| Compound | Space group | System | Theory | Mean atomic volume [Å³ per atom] |
|---|---|---|---|---|
| MnIr3 | Cmcm, No. 63 | +1% biaxial strain in the (001) plane | PET-OMat-S (machine-learned potential) | 14.0 |